| formula | space group | case | method | remark | result |
|---|---|---|---|---|---|
| Zr3IrZnNiAl3 | P-6 | - | PET-OMat-S (machine-learned potential) | doubtful: it relaxed to a cell whose proportions differ from the given one's by over 8%; without LO-TO splitting | maximum zone-center phonon frequency (no LO-TO splitting) 302 cm⁻¹ |
| TiHfC2 | R-3m | - | LAK | - | volume per atom 11.5 Å3/atom |
| hexagonal CsNbS2 | No. 187 | - | hybrid DFT (HSE06) | - | theoretical band-gap energy 0.56 eV |
| GaAlB3N5 | R3m | at 20 GPa | DFT-PBEsol | - | min. optical phonon freq. at Γ (imag. as negative) 112.5 cm⁻¹; direction-averaged lattice contribution to the thermal conductivity at 300 K 100.2 W/m·K; lattice thermal conductivity perpendicular to the c axis at 300 K 135.9 W/m·K; mean κ_lat of the monoisotopic crystal at T = 300 K 109.8 W/m·K |